Simulation summary

According to PBE, InGa4AsSb4 [R3m] (+0.5% biaxial strain in the (11-20) plane) has a lattice parameter a of 4.405 Å, a unit-cell edge length c of 54.18 Å, a density ρ of 5.250 g cm⁻³, a nearest-neighbor distance averaged over all atoms of 2.660 Å, a shortest Ga–neighbor distance in the first coordination shell of 2.506 Å and a longest Ga bond length in the first coordination shell of 2.704 Å. According to PBE, Zr2CrB2 [P4/mbm] (+2% biaxial strain in the (001) plane) (remark: not the ground state) has a lattice parameter a of 6.332 Å, a unit-cell edge length c of 3.368 Å, a density ρ of 6.298 g cm⁻³, a nearest-neighbor distance averaged over all atoms of 2.264 Å, a shortest Zr–neighbor distance in the first coordination shell of 2.533 Å and a longest Zr bond length in the first coordination shell of 2.861 Å. According to PBE, HfRuSi₄ [Amm2] (4 GPa) has a lattice parameter a of 3.627 Å, a lattice constant b of 3.631 Å, a unit-cell edge length c of 13.17 Å, a density ρ of 7.502 g cm⁻³, a nearest-neighbor distance averaged over all atoms of 2.505 Å and an avg. NN distance at the Ru site (10 neighbors) of 2.591 Å. At the PBE level, Sc₅Ni₄Si₆ [Immm] shows a lattice parameter a of 3.908 Å, a lattice constant b of 9.058 Å and a unit-cell edge length c of 13.05 Å.